Computed values

Calculations on monoclinic Cu8Fe2O21P4 (space group C2) with r2SCAN+U and HSE06 (remark: signs depend on the cell's orientation) yield a piezoelectric stress coefficient (e34) of -0.06 C/m² and a piezoelectric stress coefficient (e36) of 0.02 C/m². With DFT-r2SCAN, we obtain for ullmannite-type BiIrTe (remark: signs depend on the cell's orientation) a piezoelectric stress coefficient (e14) of -0.14 C/m². Calculations on tetragonal FeNb2PdSn2 (space group I-42d) with DFT-r2SCAN (remark: signs depend on the cell's orientation) yield a piezoelectric stress coefficient (e14) of 1.47 C/m² and a piezoelectric stress coefficient (e36) of 2.02 C/m². Calculations on zinc-blende BP (space group F-43m) with DFT-r2SCAN (remark: signs depend on the cell's orientation) yield a piezoelectric stress coefficient (e14) of -0.13 C/m². With r2SCAN+rVV10 and r2SCAN, we obtain for CdS (space group R3m) (remark: signs depend on the cell's orientation) a piezoelectric stress coefficient (e15) of -0.22 C/m², a piezoelectric stress coefficient (e22) of 0.06 C/m², a piezoelectric stress coefficient (e31) of -0.25 C/m² and a piezoelectric stress coefficient (e33) of 0.48 C/m². With DFT-r2SCAN, we obtain for orthorhombic BiCu3S3 (space group P2_12_12_1) (remark: signs depend on the cell's orientation) a piezoelectric stress coefficient (e14) of 0.23 C/m², a piezoelectric stress coefficient (e25) of 0.11 C/m² and a piezoelectric stress coefficient (e36) of 0.21 C/m². With DFT-r2SCAN, we obtain for monoclinic BeCuGaSe3 (space group Cm) (remark: signs depend on the cell's orientation) a piezoelectric stress coefficient (e31) of 0.02 C/m², a piezoelectric stress coefficient (e32) of 0.12 C/m², a piezoelectric stress coefficient (e33) of 0.00 C/m² and a piezoelectric stress coefficient (e35) of -0.04 C/m². With r2SCAN+rVV10 and r2SCAN, we obtain for monoclinic Ag2HgSSe3Si (space group Cm) (remark: signs depend on the cell's orientation) a piezoelectric stress coefficient (e11) of 0.75 C/m², a piezoelectric stress coefficient (e12) of -0.54 C/m², a piezoelectric stress coefficient (e13) of -0.16 C/m², a piezoelectric stress coefficient (e15) of -0.33 C/m², a piezoelectric stress coefficient (e24) of 0.13 C/m² and a piezoelectric stress coefficient (e26) of -0.29 C/m². With DFT-r2SCAN, we obtain for monoclinic Ca2MoO5 (space group C2) (remark: signs depend on the cell's orientation) a piezoelectric stress coefficient (e34) of -0.01 C/m² and a piezoelectric stress coefficient (e36) of -0.06 C/m². With DFT-r2SCAN, we obtain for chalcopyrite CdSiAs2 (space group I-42d) (remark: signs depend on the cell's orientation) a piezoelectric stress coefficient (e14) of 0.14 C/m² and a piezoelectric stress coefficient (e36) of -0.11 C/m². With r2SCAN+U and HSE06, we obtain for monoclinic Cr4FeMgO8 (space group Cm) (remark: signs depend on the cell's orientation) a piezoelectric stress coefficient (e31) of -0.14 C/m², a piezoelectric stress coefficient (e32) of -0.03 C/m², a piezoelectric stress coefficient (e33) of 0.16 C/m² and a piezoelectric stress coefficient (e35) of 0.09 C/m². With DFT-r2SCAN, we obtain for orthorhombic CdO2Zn (space group Pmn2_1) (remark: signs depend on the cell's orientation) a piezoelectric stress coefficient (e15) of 0.98 C/m², a piezoelectric stress coefficient (e24) of -0.89 C/m², a piezoelectric stress coefficient (e31) of 0.88 C/m², a piezoelectric stress coefficient (e32) of -0.92 C/m² and a piezoelectric stress coefficient (e33) of 0.22 C/m². Calculations on ZnPtTeO6 (space group P42nm) with DFT-r2SCAN (remark: signs depend on the cell's orientation) yield a piezoelectric stress coefficient (e15) of 0.21 C/m², a piezoelectric stress coefficient (e31) of 0.04 C/m² and a piezoelectric stress coefficient (e33) of -0.12 C/m². Calculations on LiYMo3O8 (space group P3m1) with r2SCAN+U and HSE06 (remark: signs depend on the cell's orientation) yield a piezoelectric stress coefficient (e15) of -0.30 C/m², a piezoelectric stress coefficient (e22) of 0.08 C/m², a piezoelectric stress coefficient (e31) of 0.07 C/m² and a piezoelectric stress coefficient (e33) of 0.22 C/m². Calculations on hexagonal PrP3O9·3H2O (space group P-6) with DFT-r2SCAN (remark: signs depend on the cell's orientation) yield a piezoelectric stress coefficient (e11) of -0.18 C/m² and a piezoelectric stress coefficient (e22) of 0.09 C/m². With r2SCAN and HSE06, we obtain for orthorhombic AuF4 (space group Fdd2) (remark: signs depend on the cell's orientation) a piezoelectric stress coefficient (e15) of 0.02 C/m², a piezoelectric stress coefficient (e24) of 0.04 C/m², a piezoelectric stress coefficient (e31) of -0.12 C/m², a piezoelectric stress coefficient (e32) of -0.14 C/m² and a piezoelectric stress coefficient (e33) of -0.17 C/m². With DFT-r2SCAN, we obtain for orthorhombic Mg2O3Zn (space group Cmc2_1) (remark: signs depend on the cell's orientation) a piezoelectric stress coefficient (e15) of -0.43 C/m², a piezoelectric stress coefficient (e24) of -0.44 C/m², a piezoelectric stress coefficient (e31) of -0.64 C/m², a piezoelectric stress coefficient (e32) of -0.65 C/m² and a piezoelectric stress coefficient (e33) of 1.53 C/m². With r2SCAN+rVV10 and r2SCAN, we obtain for tetragonal HgSe2Zn (space group I-42d) (remark: signs depend on the cell's orientation) a piezoelectric stress coefficient (e14) of 0.27 C/m² and a piezoelectric stress coefficient (e36) of 0.28 C/m². With r2SCAN+rVV10 and r2SCAN, we obtain for orthorhombic Ba2MgP2 (space group Cmc2_1) (remark: signs depend on the cell's orientation) a piezoelectric stress coefficient (e15) of -0.04 C/m², a piezoelectric stress coefficient (e24) of -0.37 C/m², a piezoelectric stress coefficient (e31) of 0.03 C/m², a piezoelectric stress coefficient (e32) of -0.33 C/m² and a piezoelectric stress coefficient (e33) of 0.36 C/m². Calculations on triclinic P2PtSi3 (space group P1) with DFT-r2SCAN (remark: signs depend on the cell's orientation) yield a piezoelectric stress coefficient (e31) of -0.05 C/m², a piezoelectric stress coefficient (e32) of -0.03 C/m², a piezoelectric stress coefficient (e33) of 0.07 C/m², a piezoelectric stress coefficient (e34) of -0.17 C/m², a piezoelectric stress coefficient (e35) of 0.09 C/m² and a piezoelectric stress coefficient (e36) of 0.03 C/m². Calculations on rhombohedral CaO12S3Zr (space group R3c) with DFT-r2SCAN (remark: signs depend on the cell's orientation) yield a piezoelectric stress coefficient (e15) of 0.02 C/m², a piezoelectric stress coefficient (e22) of 0.06 C/m², a piezoelectric stress coefficient (e31) of 0.07 C/m² and a piezoelectric stress coefficient (e33) of 0.11 C/m². Calculations on triclinic B4BaO12V3 (space group P1) with PBEsol+U (remark: signs depend on the cell's orientation) yield a piezoelectric stress coefficient (e31) of 0.03 C/m², a piezoelectric stress coefficient (e32) of -0.30 C/m², a piezoelectric stress coefficient (e33) of -0.83 C/m², a piezoelectric stress coefficient (e34) of 0.43 C/m², a piezoelectric stress coefficient (e35) of -0.29 C/m² and a piezoelectric stress coefficient (e36) of -0.16 C/m². With r2SCAN+rVV10 and r2SCAN, we obtain for ZnInAlTeSe3 (space group P1) (remark: signs depend on the cell's orientation) a piezoelectric stress coefficient (e31) of 0.01 C/m², a piezoelectric stress coefficient (e32) of 0.01 C/m², a piezoelectric stress coefficient (e33) of 0.02 C/m², a piezoelectric stress coefficient (e34) of -0.01 C/m², a piezoelectric stress coefficient (e35) of -0.02 C/m² and a piezoelectric stress coefficient (e36) of 0.16 C/m². Calculations on MgAl2TeSe3 (space group P1) with r2SCAN+rVV10 and r2SCAN (remark: signs depend on the cell's orientation) yield a piezoelectric stress coefficient (e11) of -0.04 C/m², a piezoelectric stress coefficient (e12) of -0.02 C/m², a piezoelectric stress coefficient (e13) of -0.04 C/m², a piezoelectric stress coefficient (e14) of 0.14 C/m², a piezoelectric stress coefficient (e15) of -0.02 C/m² and a piezoelectric stress coefficient (e16) of 0.00 C/m².